- LaYO3 (space group P3m1, trigonal), lattice parameters set to LaScO3 values: GGA-PBEsol me* 1.03 mₑ
- Ag3AsO3 (space group R3c, rhombohedral), -2% equibiaxial strain in (0001): GGA-PBEsol me* 1.00 mₑ
- beta-SnS (space group Cmcm, orthorhombic): DFT-LDA (remark: doubtful: the gap is so narrow that the bands may be inverted) me* 0.20 mₑ [experiment: SnS (Pnma): electron mass = 0.45 m_e (density-of-states, approximate)]
- HfNbC2 (space group P4/mmm): WC DOS within ~0.2 eV of EF 0.305 states/eV per atom, ⟨vF⟩ 6.980 10⁵ m/s
- PdNi3Si4 (space group Pm, monoclinic), +2% equibiaxial strain in (001): DFT-LDA longest Si bond length in the first coordination shell 2.813 Å, perpendicular strain ε⊥ along the (001) normal -2.126 %
- InSc2Al3N6 (space group Amm2): GGA-PBE calculated direct band gap 1.741 eV
- NbSSe (space group R3m, rhombohedral): PBE+D3(BJ) DOS within ~0.2 eV of EF 0.890 states/eV per atom, ⟨vF⟩ 2.304 10⁵ m/s
- MgMnTe2 (space group P-3m1, trigonal): PET-OMat-S (machine-learned potential) (remark: not the ground state) cell volume per atom 25.8 Å^3/atom
- MgGeO3 ilmenite, uniaxially strained by -0.75% along [11-20]: DFT-LDA me* 0.36 mₑ
- tetragonal SrHfO3, -1.6% equibiaxial strain in (001): GGA-PBE average in-plane stress (tensile positive) -5.030 GPa
- NbSiC2 (space group R3m): GGA-PBEsol DOS within ~0.2 eV of EF 0.463 states/eV per atom, ⟨vF⟩ 3.382 10⁵ m/s
- Li2Hf2O5 (space group P4/mmm, tetragonal): DFT-LDA calculated band-gap energy 1.81 eV
- RbNaCO3 (space group P3m1), -1.5% uniaxial strain along [0001]: GGA-PBEsol calculated direct band gap 3.003 eV
- SrNi2Ge2O7 (space group Cmcm, orthorhombic): PBE+U largest local magnetic moment (spin contribution) 1.810 Bohr magnetons
- MnBr2 (space group C2/m, monoclinic): GGA-PBE largest local magnetic moment (spin contribution) 4.287 Bohr magnetons [experiment: MnBr2 (trigonal, P-3m1): ordered moment = 5 μB (for Mn, 1.35 K)]
- ordered Zr0.25Hf0.75Si (space group Pmm2, orthorhombic), lattice parameters set to ZrTi3Si4 values: PW91 DOS within ~0.2 eV of EF 0.423 states/eV per atom